Simulation summary

## CdHg2ZnS4 (C2)
r2SCAN results
unit cell dimension a: 8.180 Å
unit-cell parameter b: 11.53 Å
c-axis lattice parameter: 5.785 Å
density ρ: 6.085 g cm⁻³
average nearest-neighbor distance: 2.422 Å
Hg–neighbour distance averaged over the 4 closest atoms: 2.571 Å

## perovskite yttrium scandate, tellurium on the scandium site, 1 of 8 replaced
HSE06 results
remark: doubtful: the cell may not be fully relaxed
unit cell dimension a: 5.714 Å
unit-cell parameter b: 8.087 Å
c-axis lattice parameter: 5.421 Å
⟨d⟩ from the doped site to its 6 NNs: 2.262 Å
per-atom volume change ΔV/V_0: 2.666 %